Computed values

Task: estimate the DFT-r2SCAN result for the point defect W_B in cubic boron arsenide (F4̄3m).
Answer: shortest W–B bond length, q = +1 2.10 Å, W dopant offset from the lattice site at q = +1 2.03 Å, shortest W–B bond length, q = 0 2.11 Å, W dopant offset from the lattice site at q = 0 2.02 Å, shortest W–B bond length, q = -1 2.10 Å and W dopant offset from the lattice site at q = -1 2.01 Å